DFT results

Task: estimate the DFT (PBEsol) result for monoclinic Hf0.75Zr0.25O2, space group P21/c, doped with calcium (6.25% of cation sites) and containing 3.12% compensating oxygen vacancies (σ = 0, single SQS configuration, Hf23Zr7Ca2O62) (remark: not checked against measurements).
Answer: theoretical band gap (counting any defect levels) 3.73 eV